* Kr (space group P63/mmc): rVV10 calculated smallest direct gap 6.763 eV; vs experiment: Kr (solid, Fm-3m): band gap 11.7 eV (from Wannier series limit, n=2 and 3 lines, optical exciton series)